DFT results

MACE-MPA-0+D3(BJ) (machine-learned potential) predicts that MgZnO2 (P3m1) (+1.2% biaxial strain in the (0001) plane) has an average volume per atom of 12.1 Å³ per atom.